DFT results

cubic HfVPd₆ (space group Fm-3m, cubic), double counting: fixed, bands: r2scan, kelvin: 600 by r2SCAN+DMFT at 600 K with a fixed double counting, paramagnetic -> paramagnet's gap by DMFT 0.0 eV, paramagnet's largest lasting local moment along one axis by DMFT 1.94 μB, largest instantaneous local moment along one axis by DMFT 2.51 μB
rhombohedral Nb₄P₃N (space group R3m, rhombohedral) by r2SCAN+rVV10 -> volume 14.5 Å³/atom